DFT results

With r2SCAN, we obtain for Rh6Ga5Al (space group Immm) an atomic volume of 13 Å^3/atom.

Calculations on BaAu₄Sn (space group C2/m, #12) with r2SCAN yield an atomic volume of 24 Å^3/atom.